Crystal; Case; Theory; Remark; O 1s binding energy relative to the average for oxygen in the defect-free film [eV]
amorphous InGaZnO4 of low density (5.53 g/cm³); "O atom (neighbours Ga at 1.82 Å (which has 4 O), Zn at 1.86 Å (4 O), Zn at 1.99 Å (3 O); 2.78 Å from the defect) at interstitial H (charge -1; as H on metal; nearest metals Zn at 1.7 Å, Zn at 1.7 Å, Ga at 3.3 Å, Zn at 3.5 Å and In at 3.7 Å)"; HSE06 ΔSCF on r2SCAN geometries; "not checked against measurements; a learned potential made the glass; usually not the lowest form at this charge; without the cell's charged background, about 0.2 eV higher per unit of positive charge"; -0.21